First-principles data

With PET-OMat-S (machine-learned potential), we obtain for the (001) Ge surface (8.6 Å film, hydrogen-capped) a surface energy referenced to the bulk and molecular H2 of 0.475 J/m².
With PET-OMAD-S (machine-learned potential), we obtain for the (110) zinc-blende SiGe surface (5.9 Å film, hydrogen-capped) a surface energy referenced to the bulk and molecular H2 of 0.223 J/m².